According to ωB97M-V//ωB97X-D3(BJ), ZnCl⁻ formation by electron attachment to gas-phase ZnCl2 with loss of a neutral chlorine atom (remark: not checked against measurements) has a thermochemical threshold energy at 0 K of 2.25 eV.
According to DFT-HSE06, Sn on Si's site in β-Si3N4 (P63/m) (charge -1, spin 1/2, about Cs symmetry, nucleus: N with 2 Si at 1.68 Å and 1 Sn at 2.03 Å, 2.03 Å from the atom with the most spin) (remark: this charge is never the stable one) has an isotropic ¹⁴N hyperfine coupling a of 55.5 MHz, an axial ¹⁴N hyperfine coupling b (A∥ = a + 2b) of 8.52 MHz, a quadrupole coupling eQVzz/h of ¹⁴N of -1.80 MHz, a field-gradient asymmetry η of 0.39, a net spin on the atom (in its Voronoi cell) of 0.164 electrons and a net s spin on the atom (in its PAW sphere) of 0.019 electrons.
At the DFT (LDA) level, a perovskite (BaTiO3)_8 cell with Mg occupying 1 and Ta occupying 2 of the Ti positions (lowest arrangement found, stress-free, space group Cm, pseudocubic axes a ≤ b ≤ c, single domain at 0 K and fixed strain) (remark: the same calculation in r2SCAN+rVV10 missed its lab check; the cell is polar, so this may be a frozen ferroelectric's response) shows a lowest principal static permittivity of 58.4, a middle principal static permittivity of 68.8 and a highest principal static permittivity of 87.6.
At the ωB97M-V//r2SCAN+rVV10 level, the reaction MoH(C5H5)2* + H2 → MoH2(C5H5)2* + H* (with that H on an atom that held the fragment) on amorphous SiO2 with 4.1 OH per nm², carrying the product of O-H* + MoCp2H2 → O-MoH(C5H5)2* + H2 (1.45 nm² cell) (remark: not checked against measurements; an approximate top, which may be no true saddle; one patch of a glass that a learned potential made; the precursor's own reaction is doubtful; the slab has a lower form) shows an activation barrier (from the adsorbed state) of 1.26 eV and a transition-state energy (relative to the separated reactants) of 1.12 eV.
At the r2SCAN ΔSCF level, a V_P center in cubic GaP (charge +1, atom: Ga with 3 P at 2.31 Å, 2.7 Å from the defect) (remark: such values missed their lab check, which had only other elements) shows a core-level Ga 2p binding-energy shift (relative to the perfect crystal) of 0.68 eV, an initial-state part of the Ga 2p shift (relative to the perfect crystal) of 0.85 eV and a final-state (screening) part of the Ga 2p shift (relative to the perfect crystal) of -0.17 eV.
At the r2SCAN+rVV10 level, one Cu atom on free-standing pristine monolayer 1T-HfSe2 (remark: this method missed its lab check) shows a binding energy (at its deepest site, against the free atom, positive if bound) of 2.87 eV and an energy relative to bulk Cu (at its deepest site) of 1.27 eV.
At the B3LYP-D4/C-PCM level, the third transition state in the aqueous cleavage of the Si-O bond of Si(OSiH3)F2-OSiH3 (a cluster model of SiO2) by HF2⁻ with NH4⁺ (3 further explicit waters, etchant at 1 mol/L, its parts already together, associative path; at this point: Si-O breaks) shows a Si-O distance (bond to the leaving group) of 2.976 Å and a magnitude of the imaginary frequency of 51 cm-1.
At the PBE0-D3(BJ)//ωB97X-D3(BJ) level, electron-impact ion-pair formation from gas-phase CF3CH2CHF2 producing CF3CH2⁻ and CHF2⁺ (parent molecule: 1,1,1,3,3-pentafluoropropane) (remark: not checked against measurements) shows a thermochemical threshold energy at 0 K of 11.34 eV.